First-principles data

Sr3In2O5Te [P4/mmm] by r²SCAN → Hill-averaged shear modulus GH 37.43 GPa, aggregate Young's modulus Y (VRH) 97.98 GPa, C11 157.1 GPa, C12 106.4 GPa, C13 47.51 GPa
BiAgBa [P6_3/mmc] by r²SCAN → Hill-averaged shear modulus GH 24.67 GPa, aggregate Young's modulus Y (VRH) 60.95 GPa, C11 89.38 GPa, C12 31.54 GPa, C13 18.95 GPa, C33 48.17 GPa
Ni2BrCl3 [P-1], P-1 ordering, 50% unlike pairs by rVV10 (remark: doubtful: it relaxed to a cell whose proportions differ from the given one's by over 8%) → Hill-averaged shear modulus GH 9.97 GPa, aggregate Young's modulus Y (VRH) 26.46 GPa, highest Γ-point phonon frequency of the simulation cell 346.6 cm⁻¹, ΔE relative to the P1 ordered structure (50% unlike pairs) -0.995 meV per atom, ν (Hill average) 0.327
HfZrS2Se2 [P2/m] by LDA → Hill-averaged shear modulus GH 31.72 GPa, aggregate Young's modulus Y (VRH) 77.20 GPa, ν (Hill average) 0.217
CoKO2 [P6_3/mmc] by AM05 → Hill-averaged shear modulus GH 81.10 GPa, aggregate Young's modulus Y (VRH) 203.5 GPa, C11 267.2 GPa, C12 90.31 GPa, C13 69.39 GPa
ZnMn2TiO6 [R3] by PET-OMat-S (machine-learned potential) → Hill-averaged shear modulus GH 62.02 GPa, aggregate Young's modulus Y (VRH) 162.0 GPa, C11 275.2 GPa, C12 112.2 GPa, C13 76.56 GPa, C33 198.1 GPa
RuNbLiSi [F-43m] by SG4 → Hill-averaged shear modulus GH 97.39 GPa, aggregate Young's modulus Y (VRH) 250.5 GPa, C11 276.1 GPa, C12 154.7 GPa, C44 133.7 GPa
CoRuMo [P2_1/m] by MACE-MPA-0 (machine-learned potential) → Hill-averaged shear modulus GH 103.3 GPa, aggregate Young's modulus Y (VRH) 273.4 GPa, ν (Hill average) 0.324, aggregate compressional wave velocity VP 6.096 km s⁻¹, shear sound speed (polycrystalline) 3.112 km s⁻¹, elastic Debye temperature θD 438.3 K